Computed values

Q: What does r2SCAN+U+rVV10 give for monoclinic PuFe₂Cl₈ in C2/m?
A: The absolute value of the spin moment μ_S at the Fe site (SOC included) is 3.49 Bohr magnetons and the absolute value of the spin moment μ_S at the Pu site (SOC included) is 3.98 Bohr magnetons.

Task: estimate the r2SCAN+rVV10 result for TlCaZnBr5 in C2/c.
Answer: main component V_zz of the EFG tensor at Tl 13.8 ×10²¹ V/m², Tl quadrupolar asymmetry parameter η_Q 0.27, main component V_zz of the EFG tensor at Ca -2.63 ×10²¹ V/m², Ca quadrupolar asymmetry parameter η_Q 0.15, Ca quadrupolar coupling magnitude 2.59 MHz and highest pure quadrupole resonance frequency of calcium 0.554 MHz

Q: What does r2SCAN+U give for ZnNpO4 in Cmmm?
A: The n(Zn 3d) per atom summed over filled states is 9.9, the centroid of the occupied Zn 3d PDOS (E_VBM = 0) is -4.63 eV, the n(Np 6d) per atom summed over filled states is 1.6, the centroid of the occupied Np 6d PDOS (E_VBM = 0) is -3.58 eV, the n(Np 5f) per atom summed over filled states is 3.6 and the centroid of the occupied Np 5f PDOS (E_VBM = 0) is -1.53 eV.

Q: What does r²SCAN give for orthorhombic VP₃ in Imm2?
A: The minimum P–P interatomic distance is 2.14 angstrom and the minimum V–P interatomic distance is 2.37 angstrom.

Q: What does r2SCAN+rVV10 give for triclinic C₁₄H₁₁ClN₂OS in P1̄?
A: The n(N 2p) per atom summed over filled states is 3.6, the centroid of the occupied N 2p PDOS (E_VBM = 0) is -6.24 eV, the n(S 3p) per atom summed over filled states is 4.4, the centroid of the occupied S 3p PDOS (E_VBM = 0) is -1.30 eV, the n(Cl 3p) per atom summed over filled states is 5.1 and the centroid of the occupied Cl 3p PDOS (E_VBM = 0) is -3.22 eV.

Q: What does r²SCAN give for trigonal TlAs₂O₆ in P3̄1m?
A: The bulk modulus K is 99 GPa.

Q: What does r²SCAN give for tetragonal SnCe₂O₂ in I4/mmm?
A: The wavelength of the dip in R(λ) is 440 nm and the reflectance at the dip is 16 %.

Q: What does r²SCAN give for Chevrel-phase Mo₆TmS₈?
A: The n(Tm 5d) per atom summed over filled states is 1.7, the n(Mo 4d) per atom summed over filled states is 5.2, the occupied Mo 4d band centre relative to E_F is -2.65 eV, the n(S 3p) per atom summed over filled states is 4.5 and the occupied S 3p band centre relative to E_F is -3.97 eV.

Task: estimate the r²SCAN result for FeCoIr2 in P4/mmm.
Answer: real part of the dielectric function at 633 nm -16 and imaginary part of the dielectric function at 633 nm 50

Q: What does r2SCAN+rVV10 shifted to the HSE06 gap give for rhombohedral C₈H₁₈F₆O₆P₂S₂ in R3̄m?
A: The long-wavelength limit of the optical refractive index n_∞ is 1.57, the ion-clamped dielectric constant is 2.46, the refractive index at 589 nm is 1.58, the long-wavelength birefringence is 0.016, the optical anisotropy Δn (589 nm) is 0.015 and the V_d is 68.

Task: estimate the r²SCAN result for hexagonal AuNb₄C₂O in P6̄m2.
Answer: wavelength of the dip in R(λ) 460 nm and reflectance at the dip 48 %

Task: estimate the r2SCAN+rVV10 result for HfGeSe4 in Cmc21.
Answer: stiffness coefficient c11 122 GPa, stiffness coefficient c12 15.7 GPa, stiffness coefficient c13 15.6 GPa, stiffness coefficient c22 32.2 GPa, stiffness coefficient c23 16.2 GPa and stiffness coefficient c33 77.8 GPa

Task: estimate the r²SCAN result for trigonal Al₂Au₂MgBa in P3̄m1.
Answer: stiffness coefficient c11 136 GPa, stiffness coefficient c12 56.2 GPa, stiffness coefficient c13 28.2 GPa, stiffness coefficient c33 104 GPa, stiffness coefficient c44 23.5 GPa and stiffness coefficient c14 0.7 GPa

Q: What does r²SCAN give for monoclinic AgMg₂Ba₂ in C2/c?
A: The minimum Mg–Ag interatomic distance is 2.83 angstrom and the minimum Ba–Ag interatomic distance is 3.55 angstrom.

Q: What does r²SCAN give for rhombohedral AlGa₂Pd₄La in R3̄m?
A: The bulk modulus K is 114 GPa.

Task: estimate the r²SCAN result for Y8NTe4S3 in R-3m.
Answer: plasma frequency 2.41 eV, RMS Fermi velocity 4.58 ×10⁵ m/s, interconnect figure of merit ρλ 41.5 ×10⁻¹⁶ Ω m², smallest intraband plasma frequency 1.21 eV, max. plasma freq. 2.82 eV and ρ × λ (best axis) 30.5 ×10⁻¹⁶ Ω m²